{"formula": "hexagonal Zr₆IrGa₂", "sg": "No. 189", "xc": "r2SCAN", "mean Bader charge (Zr) [e]": 0.99, "mean Bader charge (Ir) [e]": -2.59, "mean Bader charge (Ga) [e]": -1.68}
{"formula": "Ce2HS2F", "sg": "P-6m2", "xc": "r2SCAN", "electron density of states mass [m_e]": 1.4, "effective density of conduction states at 300 K [per cm³]": 4e+19, "distance to the next conduction band of its spin [eV]": 0.09, "distance to the conduction bottom of the other spin [eV]": 0.21, "hole mass [m_e]": 26, "hole density of states mass [m_e]": 15}
{"formula": "monoclinic Ca₂MgPt₂Ga₃", "sg": "No. 8", "xc": "r2SCAN", "interband ε2 (3 eV)": 11, "interband ε2 (5 eV)": 4.4}
{"formula": "rhombohedral TlBe₂PuF₈", "sg": "No. 148", "xc": "r2SCAN", "magnetisation [T]": 0.32}
{"formula": "CeNH", "sg": "F-43m", "xc": "r2SCAN", "electrons per atom (filled shells, Ce 5d)": 2.0, "band centre from the valence band top (filled shells, Ce 5d) [eV]": -2.34, "electrons per atom (filled shells, Ce 4f)": 0.9, "band centre from the valence band top (filled shells, Ce 4f) [eV]": -0.64, "electrons per atom (filled shells, N 2p)": 3.8, "band centre from the valence band top (filled shells, N 2p) [eV]": -1.05}
{"formula": "trigonal BiGaTeO₆", "sg": "No. 163", "xc": "r2SCAN shifted to the HSE06 gap", "onset of direct absorption at 1 per μm [eV]": 3.97, "calculated onset above band gap [eV]": 0.44, "onset of direct absorption at 10 per μm [eV]": 4.29, "direct absorption at 589 nm [per μm]": 0.00, "efficiency of an ideal solar cell 0.5 μm thick by direct absorption [%]": 0.0}
{"formula": "tetragonal Ba₃Tc₂O₇", "sg": "No. 139", "xc": "r2SCAN", "electron mass (in the ab plane) [m_e]": 0.27}
{"formula": "CaCu5-type GdFe₅", "sg": "No. 191", "xc": "r2SCAN", "electrons per atom (filled shells, Gd 5d)": 2.5, "band centre from the Fermi level (filled shells, Gd 5d) [eV]": -2.24, "electrons per atom (filled shells, Gd 4f)": 7.0, "band centre from the Fermi level (filled shells, Gd 4f) [eV]": -4.73, "electrons per atom (filled shells, Fe 3d)": 6.7, "band centre from the Fermi level (filled shells, Fe 3d) [eV]": -2.42}
{"formula": "CuCdAlTe3", "sg": "Cm", "xc": "r2SCAN+rVV10", "shear modulus [GPa]": 21.0, "Young's modulus [GPa]": 55.6, "Poisson ratio": 0.32, "density [g/cm³]": 5.52, "hydrostatic bulk modulus [GPa]": 52.1, "universal anisotropy index": 0.79}
{"formula": "SrRuZn3", "sg": "C2/m", "xc": "r2SCAN", "electrons per atom (filled shells, Ru 4d)": 8.2, "band centre from the Fermi level (filled shells, Ru 4d) [eV]": -1.78, "electrons per atom (filled shells, Zn 3d)": 10, "band centre from the Fermi level (filled shells, Zn 3d) [eV]": -7.21}
{"formula": "Y3Al3Sn2", "sg": "Cmcm", "xc": "r2SCAN", "mean Bader basin volume (Y) [Å³]": 17.9, "mean Bader basin volume (Al) [Å³]": 21.8, "mean Bader basin volume (Sn) [Å³]": 35.1}
{"formula": "monoclinic AgVS₂", "sg": "No. 12", "xc": "HSE06", "calculated least direct gap [eV]": 1.20}